Computed values

gas-phase conversion of Rh(CH2CHCH2)3 to Rh(CH2CHCH2)2(OOH) via protonolysis by H2O2 with release of CH3CHCH2 / ωB97M-V//ωB97X-D3(BJ) (remark: this method missed its lab check on activation energies) / activation enthalpy at 298 K (from separated reactants, singlet path): 41.1 kJ/mol